Simulation summary

At the rev-vdW-DF2 level, the reaction Mo(N(CH3)2)2* + H* → Mo(N(CH3)2)* + HN(CH3)2* on Mo(110) (remark: this method missed its lab check; the saddle is only one stage's, and another may be higher; DFT didn't follow the whole path) shows a ΔE‡ from the separately adsorbed reactants of 1.73 eV.

At the r2SCAN+rVV10//rev-vdW-DF2 level, the reaction TiCpCl3* + H* → TiCl3* + CpH* on Al-terminated Al3Ti(110) (remark: the same calculation in rev-vdW-DF2 missed its lab check; may include the slab's own magnetism; the path may rise further; a lower minimum lies just before the saddle; only an estimate, as no saddle converged) shows a ΔE‡ from the separately adsorbed reactants of 0.01 eV.

According to optB88-vdW//rev-vdW-DF2, the elementary step AlH(CH3)2* + TiCl4* → AlH(CH3)2Cl* + TiCl3* on the Al-terminated (110) surface of γ-TiAl (remark: the same calculation in rev-vdW-DF2 missed its lab check) has a ΔE‡ from the separately adsorbed reactants of 0.78 eV.

According to RPBE//rev-vdW-DF2, H2* + Cl* → HCl* + H* on the aluminum-terminated (110) surface of Al3Ta has a ΔE‡ from the separately adsorbed reactants of 1.46 eV.

At the RPBE//rev-vdW-DF2 level, the reaction Ru(chd)(CO)3* + O* → Ru(chd)(CO)2* + CO2* on Ru(0001) (chd: 1,3-cyclohexadiene) (remark: only an estimate, as no saddle converged) shows a ΔE‡ from the separately adsorbed reactants of 1.53 eV.

At the optB88-vdW//rev-vdW-DF2 level, the reaction IrCp(CO)2* + O* → IrCp(CO)* + CO2* on Ir(211) (remark: the same calculation in rev-vdW-DF2 missed its lab check; a pose with a barely broken bond is lower; a lower path, on which other bonds change too, may exist; only an estimate, as no saddle converged) shows a ΔE‡ from the separately adsorbed reactants of 1.85 eV.

At the rev-vdW-DF2 level, Nb(CH3O)* + H* → Nb* + CH3OH* on an Si-terminated NbSi2(10-12) slab (remark: this method missed its lab check; a much lower path may exist) shows a ΔE‡ from the separately adsorbed reactants of 2.44 eV.

At the r2SCAN+rVV10//rev-vdW-DF2 level, the reaction Ir(acac)3* + H* → Ir(acac)2* + Hacac* on Al/Ir-terminated IrAl(110) (Hacac: acetylacetone (enol), acac: acetylacetonate) (remark: the same calculation in rev-vdW-DF2 missed its lab check; the path may rise further; only an estimate, as no saddle converged) shows a ΔE‡ from the separately adsorbed reactants of 1.06 eV.